With SevenNet-0 (machine-learned potential), we obtain for Sr3CaAl4O10 (space group P1) (remark: doubtful: the cell and its end members may not have kept one structure) an energy of mixing from Ca2Al2O5 and Sr2Al2O5 in the Ima2 structure of 0.561 meV/atom.

Calculations on the (100) surface of TaNb2C3 (space group P4/nmm) (4.7 Å thick film) with HISS+SOC (remark: doubtful: it includes the strain energy of another functional's geometry) yield a surface energy of 3.8 J/m².

With r²SCAN, we obtain for the (010) surface of Sr2AgZn (space group Amm2) (9.1 Å film) a mean distance to the nearest neighbour of 2.974 Å, a distance between the film's outermost nuclei of 6.928 Å and a shortest distance between two atoms of 2.645 Å.

Calculations on the (11-20) surface of RbPtO6I (space group P312) (10.4 Å film) with HSE06 yield a computed band gap of 2.3 eV.

With BEEF-vdW, we obtain for Ba2WO5 (space group Pnma) (remark: doubtful: it includes the strain energy of another functional's geometry) an energy of formation of -2.8 eV per atom.

Calculations on a neutral gold antisite on the gallium site (site 3 of 3) in Y2Au3AgGa4 (space group P-4m2) (calculated in a cell of 30 atoms) with r²SCAN yield a mean outward shift of the defect site's first shell of neighbours of 0.110 Å and a largest shift of a host atom of 0.387 Å.

Calculations on the (110) surface of half-Heusler ThRhSb (11.7 Å thick film) with PBEsol yield an electron affinity of 3.5 eV.

Calculations on MgZn5SSe5 (space group Pm) with SevenNet-l3i5+D3(BJ) (machine-learned potential) yield a volume of 23 Å³ per atom.